{"formula": "WS₂ (tungsten disulphide)", "case": "neutral V_S in a sheet, 36-atom cell", "xc": "GGA-PBE", "ionization potential [eV]": 5.67}
{"formula": "SnWTe₄", "sg": "P6̄m2", "case": "Sb_Te (next to 3 W), 6.25% Sb", "xc": "r²SCAN", "density of states within about 0.4 eV of the Fermi level [states/eV per atom]": 0.471}
{"formula": "MnP-type tungsten phosphide", "case": "(001) face, 12.5 Å film", "xc": "GGA-PBEsol", "remark": "doubtful: it includes the strain energy of another functional's geometry", "surface energy [J/m²]": 2.57}
{"formula": "ScZrRu₃Ni₃", "sg": "P4̄m2", "xc": "MACE-MPA-0 (machine-learned potential)", "shear modulus (Hill average) [GPa]": 66.23, "Young's modulus (Hill average) [GPa]": 175.2, "elastic constant C11 [GPa]": 211.1, "elastic constant C12 [GPa]": 132.4, "elastic constant C13 [GPa]": 144.6, "elastic constant C33 [GPa]": 221.6}
{"formula": "Ti₃Mo₃Al₂C₄", "sg": "P3m1", "case": "neutral V_Ti (site 2 of 3), 48-atom cell, from the pure elements", "xc": "GGA-PBE", "formation energy [eV]": 3.63}
{"formula": "Sc₂ZrAs₂Se₂", "sg": "Pmmm", "case": "S_Se (next to 2 Sc and 2 Zr), 1 in 8", "xc": "DFT-LDA", "density of states within about 0.4 eV of the Fermi level [states/eV per atom]": 0.361}
{"formula": "MnFeCo₃Ni₃", "sg": "P4̄m2", "case": "Cu_Co (next to 4 Co, 4 Fe and 4 Ni), 16.7% Cu", "xc": "GGA-PBEsol", "density of states within about 0.4 eV of the Fermi level [states/eV per atom]": 1.104, "spin polarisation near the Fermi level [%]": -13.57, "net spin moment of the cell [μB]": 21.87, "largest spin moment on one atom [μB]": 2.929}
{"formula": "InSb (indium(III) antimonide)", "case": "(110) face, 9.4 Å film", "xc": "GGA-PBE", "ionization potential [eV]": 4.57, "experimental value": "ionisation energy 4.84 eV (single crystal, (110) face, 1x1 surface)"}
{"formula": "Pt2GeSi", "sg": "Pm", "xc": "r²SCAN", "lattice constant a [Å]": 8.320, "lattice constant b [Å]": 3.644, "lattice constant c [Å]": 8.331}
{"formula": "Si₂CGe", "sg": "R3m", "case": "(112̄0) face, 3.4 Å film", "xc": "r²SCAN", "ionization potential [eV]": 5.01}
{"formula": "In2GaAl2P5", "sg": "Cm", "case": "neutral Al interstitial, 30-atom cell", "xc": "DFT-LDA", "calculated widest gap near the Fermi level [eV]": 1.034, "calculated gap between filled and empty levels [eV]": 0.000}
{"formula": "4H-cadmium(II) iodide", "case": "2D sheet, 1 layer", "xc": "r²SCAN+rVV10", "ionization potential [eV]": 6.61}